First-principles data

Task: estimate the r2SCAN meta-GGA result for Mg2Pt3Al5 (space group Cmc21).
Answer: interband ε2 (0.5 eV) 132, interband ε2 (0.75 eV) 72, interband ε2 (1 eV) 51, interband ε2 (1.25 eV) 35, interband ε2 (1.5 eV) 24 and interband ε2 (2 eV) 19